Computed values

[PBEsol] cubic Sc6Sn2O in #225 (remark: without LO-TO splitting): ω_max(Γ) = 411 1/cm